α-cristobalite SiO2(001) surface, 8.8 Å thick; MS2; electron affinity 4.3 eV [measured: SiO2 (phase not stated): electron affinity 0.9 eV]